crystal & symmetry & system & functional & remark & result \\
\hline
NaLa2FeO6 & R-3 & neutral Fe-on-La antisite, 30-atom cell & DFT-r2SCAN & - & total spin moment m$_{s}$ of the cell 14 Bohr magnetons; largest on-site spin moment 3.977 Bohr magnetons \\
LaAuZn2In & I-4m2 & Mg substituting for In, 1 in 5 & BEEF-vdW & doubtful: it includes the strain energy of another functional's geometry & substitution energy E$_{sub}$ 0.1 eV \\
wurtzite BeSe & - & - & TASK & - & median optical excitation energy 8.190 eV \\
CuGaW$_{2}$O$_{8}$ & C2/c & Sn$_{\mathrm{Ga}}$ defect, 1 in every 4 substituted & DFT-HSE06 & - & substitution energy E$_{sub}$ 2.3 eV \\
K2UF6 & P-62m & - & DFT-r2SCAN & - & E$_{form}$ -3.7 eV per atom \\
RuCu$_{4}$Al$_{5}$ & Cm & neutral Vac$_{\mathrm{Cu}}$ defect (next to 6 Al, 3 Cu and 1 Ru), 30-atom supercell, elemental reference states & DFT-r2SCAN & - & formation energy 1.5 eV \\
TaSeTe & P3m1 & sheet, 4L & DFT (LDA) & - & density of electronic states g(E) within roughly 0.2 eV on either side of the Fermi level 0.659 states/eV per atom \\
(100)-oriented La$_{2}$Cu$_{2}$Ga surface & Immm & thickness t = 8.6 Å & DFT-PBEsol & - & work function φ 3.2 eV \\
Ti$_{2}$Sn & P6$_{3}$/mmc & Zr$_{\mathrm{Ti}}$ defect (14-fold site), 1 in every 24 substituted & r²SCAN+SOC & - & density of electronic states g(E) within roughly 0.4 eV on either side of the Fermi level 0.769 states/eV per atom \\
Sr$_{2}$RuRhGe$_{2}$ & P$\bar{4}$m2 & neutral Vac$_{\mathrm{Ru}}$ defect, supercell size: 24 atoms & DFT-r2SCAN & - & density of electronic states g(E) within roughly 0.4 eV on either side of the Fermi level 0.540 states/eV per atom \\
CdHgGeSe$_{4}$ & I$\bar{4}$ & neutral Cd$_{\mathrm{Hg}}$ defect, supercell size: 35 atoms & DFT-r2SCAN & - & average outward displacement of the defect's nearest neighbors -0.018 Å; greatest distance moved by any host atom 0.019 Å \\
Ti$_{2}$Au & I4/mmm & neutral H$_{\mathrm{i}}$ defect, supercell size: 27 atoms & DFT-r2SCAN & - & density of electronic states g(E) within roughly 0.4 eV on either side of the Fermi level 0.743 states/eV per atom \\
Pd2Au3In2 & C2/m & (001) surface, 13.2 Å film & DFT-PBEsol & - & γ$_{surf}$ 1.1 J/m2 \\
HfTa$_{2}$WC$_{4}$ & R3m & Zr$_{\mathrm{Ta}}$ defect (site 3 of 4), 25% Zr substitution & DFT-HSE06 & - & density of electronic states g(E) within roughly 0.4 eV on either side of the Fermi level 0.232 states/eV per atom \\
(100)-oriented AlBP$_{2}$ surface & Pmn2$_{1}$ & thickness t = 8.6 Å & DFT-HSE06 & - & calculated energy gap 2.1 eV \\
(101)-oriented Au$_{5}$Sn$_{4}$ surface & I4/m & thickness t = 11.3 Å & HSE12 & doubtful: it includes the strain energy of another functional's geometry & γ$_{surf}$ 0.5 J/m2 \\
(101)-oriented TaRu$_{3}$Si$_{2}$ surface & P4/mmm & thickness t = 11.1 Å & r²SCAN+SOC & doubtful: it includes the strain energy of another functional's geometry & γ$_{surf}$ 2.7 J/m2 \\
TiSnS$_{4}$ & P222$_{1}$ & neutral Vac$_{\mathrm{Ti}}$ defect, supercell size: 24 atoms & GW (G0W0 from r²SCAN) & - & calculated max. energy gap near E$_{F}$ 1.404 eV; calculated electronic gap between occupied and empty levels 1.404 eV \\
NbO8Ti2W & Pmmm & indium replacing titanium (site 1 of 2), 1-in-6 replacement & DFT-r2SCAN & - & a-axis lattice constant 2.956 Å; b lattice parameter 6.654 Å; c-axis lattice parameter 6.842 Å; average of the 6 shortest interatomic distances from the doping site 2.149 Å; lattice volume change on a per-atom basis 1.900 % \\
F3Li2Rb & Immm & (100) face, film 9.6 angstroms in thickness & HISS & - & CBM depth below vacuum 0.7 eV \\
V2Mo2Ge3Si5 & Amm2 & Fe substituting for V (next to 3 Ge and 7 Si), 1 in 6 & r²SCAN+rVV10 & - & density of electronic states g(E) within roughly 0.4 eV on either side of the Fermi level 0.312 states/eV per atom \\
CuIn$_{2}$AsTe$_{2}$ & F222 & - & DFT-r2SCAN & - & a-axis lattice constant 6.193 Å; b lattice parameter 6.194 Å; c-axis lattice parameter 18.59 Å; mass density 5.806 g/cc; ⟨d$_{NN}$⟩ 2.619 Å; average nearest-neighbor distance around Cu (CN = 4) 2.583 Å \\
La2SnI2 & P-3m1 & sheet, 1 layer & HSE06+D3 & - & calculated energy gap 0.6 eV \\
Pt$_{2}$ZnGa$_{2}$ & - & (100) film, ~14 Å thick, indexed on the ordered crystal's axes, outermost Ga replaced by Sn & DFT-r2SCAN & - & work function φ 4.7 eV \\
(110)-oriented SrScCuSeTe$_{2}$ surface & Cmcm & thickness t = 4.0 Å & TM & doubtful: it includes the strain energy of another functional's geometry & γ$_{surf}$ 0.7 J/m2 \\
(100)-oriented YPt$_{2}$Cu$_{2}$ surface & I4/mmm & thickness t = 3.7 Å & DFT-HSE06 & - & work function φ 4.1 eV \\
ordered WS$_{0.5}$Te$_{1.5}$ & Pm & - & r²SCAN+rVV10 & doubtful: it includes the strain energy of another functional's geometry & E$_{form}$ -0.2 eV per atom \\
Ir$_{5}$Al & Cmmm & Ag$_{\mathrm{Ir}}$ defect (site 1 of 3), 1 in every 30 substituted & DFT-PBEsol & - & density of electronic states g(E) within roughly 0.4 eV on either side of the Fermi level 0.872 states/eV per atom \\
LaAuGa$_{2}$ & R$\bar{3}$m & neutral Ga$_{\mathrm{Au}}$ defect, 32-atom supercell, elemental reference states & PET-MAD-S 1.6 (machine-learned potential) & - & formation energy 0.5 eV \\
Cs$_{10}$AgAuO$_{4}$Te$_{2}$ & I4/mmm & - & DFT-PBEsol & - & E$_{form}$ -1.0 eV per atom \\
(11$\bar{2}$0)-oriented TiNb$_{3}$C$_{2}$P$_{2}$ surface & P3m1 & thickness t = 8.1 Å & r²SCAN+SOC & - & density of electronic states g(E) within roughly 0.2 eV on either side of the Fermi level 0.503 states/eV per atom \\
HfSeTe & P3m1 & Bi substituting for Se (site 1 of 4), 1 in 16 & rev-vdW-DF2 & doubtful: it includes the strain energy of another functional's geometry & substitution energy E$_{sub}$ 2.7 eV \\